Calculated properties

According to LAK on r2SCAN geometries, a Zn atom (bonded to 4 O; to 3 O without the defect; 3.01 Å from the defect) at interstitial H (charge +1; as a hydroxyl; nearest metals In at 2.6 Å, In at 2.7 Å, Zn at 3.0 Å, Zn at 3.6 Å and Zn at 3.8 Å) in low-density amorphous InGaZnO4 (4.75 g/cm³) (remark: such values missed their lab check; a learned potential made the glass) has a quadrupole coupling C_Q of ⁶⁷Zn of -44.7 MHz.
According to HSE06 on r2SCAN geometries, a Zn atom (bonded to 4 O at 1.94 to 2.02 Å) in amorphous InZnO_x (In/Zn = 1/3) (no defects, quench #2) (remark: such values missed their lab check; a learned potential made the glass) has a quadrupole coupling C_Q of ⁶⁷Zn of 14.1 MHz.
At the HSE06 on r2SCAN geometries level, a Zn atom (bonded to 4 O at 1.93 to 2.22 Å) in amorphous In-Ga-Zn-O (In:Ga:Zn = 1:3:6) (no defects, quench #4) (remark: such values missed their lab check; a learned potential made the glass) shows a quadrupole coupling C_Q of ⁶⁷Zn of 37.1 MHz.